## Si(111) with all top-layer Si atoms singly H-terminated, reaction Si-H* + MgCp2 → Si-Mg(C5H5)* + CpH (ligand exchange on a hydrogen-ended surface), A_cell = 1.15 nm²
HSE06-D3(BJ)//r2SCAN+rVV10 results
remark: its k-points omit Γ, so the gap may be too wide
energy of the slab's lowest unoccupied state relative to the vacuum level after reaction and removal of any gas-phase product: -3.14 eV

## hydroxylated α-cristobalite SiO2(101) (4.9 OH/nm², single silanols), etch step (*CH2)SiF2(CH3) + HCl(g) → *CH3 + SiClF2(CH3)(g) (HCl breaking the last Si-C back bond), A_cell = 1.63 nm²
HSE06-D3(BJ)//r2SCAN+rVV10 results
slab LUMO energy vs. vacuum after reaction, with any gas-phase product removed: -1.27 eV